Compound  Symmetry  System  Theory  Result
Ge2Te3I4  C2/m  -  r²SCAN+D4  density-of-states mass of the electrons 0.41 mₑ; electrons' least distance to the next band, among the states near their edge 0.45 eV; electron mass in the lightest direction 0.26 mₑ; electron mass in the heaviest direction 0.97 mₑ; electrons' distance to the next band at their edge 0.64 eV; density-of-states mass of the holes 3.15 mₑ
intermetallic BaAcIn6  Fm-3m  wavelength: 633, thickness: 10  GGA-PBE  least plasma energy over polarisations 5.07 eV; reflectance at 633 nm 77 %; plasmonic quality −ε1/ε2 at 633 nm 1.30; lightness L* 89; redness a* 3; yellowness b* 3
RbY(SeO3)2  Pnma  -  r²SCAN  static dielectric constant 7.9
Ag2ZnTeI2  Imm2  -  r²SCAN+rVV10  density 5.73 g/cm³; cohesive energy 2.57 eV/atom